Calculated properties

rev-vdW-DF2 gives GeTe3S in Cm a formation enthalpy of -0.01 eV/atom.

PBE+rVV10L gives CsTlClBr in P4mm (remark: doubtful: it includes the strain energy of another functional's geometry) a formation enthalpy of -1.49 eV/atom.

SevenNet-0 (machine-learned potential) gives Cs2Ga2SO3 in R-3m a formation enthalpy of -1.56 eV/atom.

PBEsol predicts that SrPbHfTiO6 in I-4 (remark: doubtful: it includes the strain energy of another functional's geometry) has a formation enthalpy of -3.12 eV/atom.

PBEsol predicts that Fe3CoPt4Ni4 in Pmm2 (remark: doubtful: it includes the strain energy of another functional's geometry) has a formation enthalpy of -0.13 eV/atom.

PBE predicts that In2GaAs3 in P3m1 has a formation enthalpy of -0.25 eV/atom.

LDA predicts that SbB2N3 in C2/m (remark: doubtful: it includes the strain energy of another functional's geometry) has a formation enthalpy of -0.70 eV/atom.

LDA predicts that Sc2GaAlO6 in R3 has a formation enthalpy of -3.37 eV/atom.

PBE+rVV10L gives ordered Sc0.8Ga0.2N in R-3m (remark: doubtful: it includes the strain energy of another functional's geometry) a formation enthalpy of -1.61 eV/atom.

r2SCAN predicts that Ga2AlP2Sb in Imm2 has a formation enthalpy of -0.40 eV/atom.

PBEsol gives BiVSe4 in Cmcm a formation enthalpy of -0.28 eV/atom.

MACE-MPA-0 (machine-learned potential) predicts that Zn4SiS6 in Cc has a formation enthalpy of -0.71 eV/atom.